First-principles data

diamond cubic Si (Fd-3m), Au on Si's site next to Bi on Si's site, charge -1, spin 1/2, about C1 symmetry, nucleus: Si with 3 Si at 2.32 to 2.36 Å and 1 Au at 2.37 Å, 3.91 Å from the atom with the most spin; hybrid DFT (HSE06) (remark: the isotropic part lacks core polarization); eigenvalue of A(²⁹Si) closest to zero: -62.3 MHz; intermediate-magnitude principal value of the ²⁹Si hyperfine tensor: -64.0 MHz; ²⁹Si HF tensor principal value A<sub>ii</sub> (largest in magnitude): -126 MHz
4H-SiC, F-on-C substitution next to antisite Si on the C sublattice, 4H polytype, charge 0, spin 1/2, on the quasi-cubic site of C and the quasi-cubic site of C, about C1 symmetry, nucleus: Si with 4 Si at 2.17 to 2.21 Å, part of the defect, 3.51 Å from the atom with the most spin; hybrid DFT (HSE06) (remark: the isotropic part lacks core polarization); eigenvalue of A(²⁹Si) closest to zero: -10.4 MHz; intermediate-magnitude principal value of the ²⁹Si hyperfine tensor: -10.8 MHz; ²⁹Si HF tensor principal value A<sub>ii</sub> (largest in magnitude): -16.7 MHz
zinc blende Si<sub>0.5</sub>Ge<sub>0.5</sub>, interstitial Mn atom, an ordered alloy, charge 0, spin 3/2, about C3v symmetry, nucleus: Si with 4 Ge at 2.38 to 2.43 Å and 1 Mn at 2.53 Å, 2.53 Å from the atom with the most spin; hybrid DFT (HSE06) (remark: the ground state is unsure; the isotropic part lacks core polarization); eigenvalue of A(²⁹Si) closest to zero: 4.47 MHz; intermediate-magnitude principal value of the ²⁹Si hyperfine tensor: 4.47 MHz; ²⁹Si HF tensor principal value A<sub>ii</sub> (largest in magnitude): 7.61 MHz
sinoite (Si<sub>2</sub>N<sub>2</sub>O), C-on-N substitution next to a P-on-Si substitution, charge +1, spin 1/2, about C1 symmetry, nucleus: Si with 1 O at 1.62 Å, 2 N at 1.71 to 1.72 Å and 1 C at 1.83 Å, 1.83 Å from the atom with the most spin, mean of 2 alike; hybrid DFT (HSE06) (remark: the isotropic part lacks core polarization); eigenvalue of A(²⁹Si) closest to zero: 32.2 MHz; intermediate-magnitude principal value of the ²⁹Si hyperfine tensor: 33.2 MHz; ²⁹Si HF tensor principal value A<sub>ii</sub> (largest in magnitude): 35.4 MHz